Calculated properties

| Compound | Symmetry | Method | min. optical phonon freq. at Γ (imag. as negative) [cm-1] | Average high-frequency dielectric constant | Long-wavelength index of refraction (isotropic average) |
|---|---|---|---|---|---|
| BaPbWO6 | P312 | r2SCAN | 29.11 | 4.522 | 2.126 |